compound & space group & case & functional & remark & result & measured \\
\hline
TiNiPt2Ga2 & Amm2 & - & PET-OMat-S (machine-learned potential) & - & formation energy -0.56 eV/atom & - \\
Ta2MoFe & P4/mmm & - & DFT (PBEsol) & - & formation energy -0.16 eV/atom & - \\
BaPtGaSnGe & Amm2 & SL with (m, n) = (2, 2) & DFT (PBEsol) & - & calculated Eg 0.00 eV & - \\
Ni3GeTe2 & - & isolated sheet, bilayer, 180° twist, Te on top of Te & DFT (LDA) & - & density of states N(E) averaged over approximately EF ± 0.2 eV 0.568 states/eV per atom; binding energy per unit area between the two layers 0.225 J/m2 & - \\
cubic perovskite SrTiO3 & - & - & SOGGA & - & strong-absorption edge at α = 10 × 10⁴ cm⁻¹ 2.612 eV; reflectivity R(λ = 589 nm) 23.89 %; n at 589 nm 2.912; extinction coefficient k at 589 nm 0.021; n at 193 nm 1.937; extinction coefficient k at 193 nm 0.766 & refractive index 2.38 (cubic perovskite, at 633 nm, 298 K) \\
Fe4InGa & P-3m1 & SL with (m, n) = (1, 1) & DFT (PBEsol) & - & local orbital moment on the most magnetic species 0.052 μ_B; VRH Poisson's ratio 0.350; isotropic aggregate VP 5.137 km s⁻¹; polycrystalline transverse sound velocity 2.470 km s⁻¹; Debye characteristic temperature from elastic data 352.0 K & - \\
Na2SrCaSb2 & P-4m2 & SL with (m, n) = (3, 3) & DFT (r2SCAN) & doubtful & me* 0.61 m0 & - \\
Nb6GeSb & P-4m2 & SL with (m, n) = (2, 2) & hybrid DFT (HSE06) & - & calculated Eg 0.00 eV & - \\
AlB2 & P6/mmm & - & OFR2 & - & volume per atom 8.5 Å3/atom & - \\
LaPtCu2 & R3m & - & PET-OMat-S (machine-learned potential) & - & C44 22.76 GPa; ω_max(Γ) of the simulation cell 209.3 cm^-1; VRH Poisson's ratio 0.343; isotropic aggregate VP 3.495 km s⁻¹; polycrystalline transverse sound velocity 1.710 km s⁻¹; Debye characteristic temperature from elastic data 211.6 K & - \\
CoNiInBi & Pmn21 & - & PET-OMat-S (machine-learned potential) & - & formation energy 0.11 eV/atom & - \\
tetragonal LaVO4 & I41/amd & - & DFT (PBEsol) & doubtful & hole eff. mass (directional harmonic avg.) 1.481 m0 & - \\
Cu2AlInBr8 & C2 & 1 + 1 superlattice & evGW0@r²SCAN & - & calculated Eg 3.49 eV & - \\
Sn2Ge2SeSTe2 & Pm & - & r²SCAN+rVV10 & - & a-axis length 4.732 angstrom; b 4.061 angstrom; lattice parameter c 11.32 angstrom; ρ 5.718 g/cm³; average nearest-neighbor distance ⟨dNN⟩ 2.672 angstrom; angle β between the conventional lattice vectors a and c 90.25 degrees & - \\
HfPdRuCu & P4/mmm & SL with (m, n) = (1, 1) & DFT (r2SCAN) & - & ρ 12.56 g/cm³; average nearest-neighbor distance ⟨dNN⟩ 2.696 angstrom; a-axis length 4.006 angstrom; lattice parameter c 7.404 angstrom; mean separation ⟨d⟩ between ruthenium and its 12 closest neighbors 2.734 angstrom; mean separation ⟨d⟩ between palladium and its 12 closest neighbors 2.792 angstrom & - \\
Rh3Fe & P63/mmc & - & DFT (r2SCAN) & doubtful & volume per atom 13.5 Å3/atom & - \\
NbSe2H & R3m & - & mBJ & - & me* 0.67 m0 & - \\
PdAg4 & Immm & - & DFT (r2SCAN) & - & density of states N(E) averaged over approximately EF ± 0.4 eV 0.286 states/eV per atom & - \\
Co4Ni4N & Pmm2 & 2 + 2 superlattice & DFT (PBEsol) & - & mean Ni NN distance 2.006 angstrom & - \\
In3GaTeSeS2 & Pm & 2 + 2 superlattice & DFT (PBEsol) & - & formation energy -0.42 eV/atom & - \\
Sr3Pb3N2Bi2 & P-6m2 & SL with (m, n) = (1, 1) & PET-OMAD-S (machine-learned potential) & - & bulk modulus B 37 GPa & - \\
InS & Pnnm & - & DFT (PBEsol) & - & strong-absorption edge at α = 10 × 10⁴ cm⁻¹ 1.865 eV; reflectivity R(λ = 589 nm) 36.89 %; n at 589 nm 3.970; extinction coefficient k at 589 nm 0.679; n at 193 nm 1.741; extinction coefficient k at 193 nm 2.190 & - \\
rhombohedral KNbO3 & - & - & DFT (PBEsol) & doubtful: two programs disagree under PBEsol & reflectivity R(λ = 589 nm) 20.19 %; n at 193 nm 1.342; extinction coefficient k at 193 nm 0.283 & KNbO3 (Amm2): refractive index 2.3 \\
PtNiGe & P4/nmm & - & DFT (r2SCAN) & - & volume per atom 13.6 Å3/atom & - \\
HfAuIn & F-43m & - & HSE12 & - & volume per atom 21.9 Å3/atom & - \\
NiIr2Si2 & P-3m1 & - & DFT (r2SCAN) & - & volume per atom 13.4 Å3/atom & - \\
NaCdInS3 & Cm & - & DFT (r2SCAN) & - & formation energy -0.95 eV/atom & - \\
Sc2NAs & R-3m & - & OFR2 & doubtful: it includes the strain energy of another functional's geometry & formation energy -1.61 eV/atom & - \\
WNbSe4 & P-6m2 & - & rev-vdW-DF2 & - & calculated Eg 0.00 eV & - \\
Ti4InPb & Amm2 & SL with (m, n) = (1, 1) & hybrid DFT (HSE06) & - & density of states N(E) averaged over approximately EF ± 0.4 eV 0.650 states/eV per atom & - \\
CuRuAl2 & P4/mmm & SL with (m, n) = (3, 3) & DFT (r2SCAN) & - & density of states N(E) averaged over approximately EF ± 0.4 eV 0.405 states/eV per atom & - \\
ZrTiGe2O8 & I-4m2 & 1 + 1 superlattice & MACE-MPA-0 (machine-learned potential) & - & volume per atom 11.5 Å3/atom & - \\